MgCu5(110) slab (space group No. 12), film thickness 10.0 Å; LDA (VWN); calculated bandgap energy: 0.00 eV
Cs2BaSrTe2F2 (space group P4mm); HSE06; calculated bandgap energy: 1.93 eV
NbSn3S8 (space group P2/m); mTASK; calculated bandgap energy: 0.00 eV
RbLiHgF6(11-20) slab (space group No. 149), film thickness 10.8 Å; HSE06; calculated bandgap energy: 0.84 eV
Mg6Pd2Zn (space group No. 164); HISS; calculated bandgap energy: 0.00 eV
CsRbLiSb (space group No. 11); vdW-DF-C09; calculated bandgap energy: 0.85 eV
MgCu2SiSe3Te (space group No. 8); HISS; calculated bandgap energy: 2.26 eV
YSc2InN4(110) slab (space group No. 74), film thickness 4.6 Å; HSE06; calculated bandgap energy: 2.09 eV
SrFeB (space group P4/nmm), (100) surface, 9.2 Å film; PBEsol+DMFT; calculated bandgap energy: 0.00 eV
CsNaMgO2(110) slab (space group No. 15), film thickness 10.0 Å; r2SCAN; calculated bandgap energy: 2.11 eV
BaSrRhO3 (space group No. 12); HSE06; calculated bandgap energy: 0.00 eV
K2NiF4-type Ca2GeO4; HSE06; calculated bandgap energy: 5.11 eV
VPd (space group P4/nmm), (100) surface, 18.3 Å film; HSE06; calculated bandgap energy: 0.00 eV
AgInHfS3 (space group No. 63); rMS-RPBEl; calculated bandgap energy: 0.83 eV
ordered Mg0.2Cd0.8O(100) slab (space group No. 82), film thickness 11.8 Å; mTASK; calculated bandgap energy: 0.83 eV
NiAu4Cu5 (space group No. 123); HSE06; calculated bandgap energy: 0.00 eV